First-principles data

With r²SCAN, we obtain for Sn$_{12}$Pt$_4$Ca (Im$\bar{3}$) a width of the hyperbolic energy window of 0.00 eV, a C* of 5, a perceptual lightness L* of 80, an a* (redness/greenness) of -4, a b* of -2 and a minimum plasma frequency over polarization directions of 3.19 eV.
Calculations on Al$_{12}$Mg$_5$Li$_{12}$ (I$\bar{4}$3m) with r²SCAN yield a width of the hyperbolic energy window of 0.00 eV, a C* of 2, a perceptual lightness L* of 87, an a* (redness/greenness) of -1, a b* of -2 and a minimum plasma frequency over polarization directions of 2.93 eV.
Calculations on CuY (Pm$\bar{3}$m) with r2SCAN+rVV10 yield a width of the hyperbolic energy window of 0.00 eV, a C* of 8, a perceptual lightness L* of 68, an a* (redness/greenness) of 6, a b* of 5 and a minimum plasma frequency over polarization directions of 5.40 eV.
Calculations on MgSb$_3$Te$_2$ (P$\bar{3}$m1) with r2SCAN+rVV10 yield a width of the hyperbolic energy window of 0.00 eV, a C* of 4, a perceptual lightness L* of 89, an a* (redness/greenness) of -4, a b* of -2 and a minimum plasma frequency over polarization directions of 3.85 eV.
With r²SCAN, we obtain for Sc$_4$Ca$_2$SiS$_5$ (P2/m) a width of the hyperbolic energy window of 0.42 eV, a C* of 4, a perceptual lightness L* of 56, an a* (redness/greenness) of 2, a b* of 3 and a minimum plasma frequency over polarization directions of 1.74 eV.
With r²SCAN, we obtain for In$_7$Li$_3$ (P6$_3$mc) a width of the hyperbolic energy window of 0.00 eV, a C* of 1, a perceptual lightness L* of 94, an a* (redness/greenness) of 0.00, a b* of 1 and a minimum plasma frequency over polarization directions of 4.49 eV.
Calculations on SnAl$_3$Cu$_9$ (P$\bar{4}$3m) with r²SCAN yield a width of the hyperbolic energy window of 0.00 eV, a C* of 3, a perceptual lightness L* of 82, an a* (redness/greenness) of 1, a b* of -3 and a minimum plasma frequency over polarization directions of 3.97 eV.
Calculations on SnSF (P213) with r²SCAN yield a width of the hyperbolic energy window of 0.00 eV, a C* of 16, a perceptual lightness L* of 52, an a* (redness/greenness) of -1, a b* of -16 and a minimum plasma frequency over polarization directions of 1.15 eV.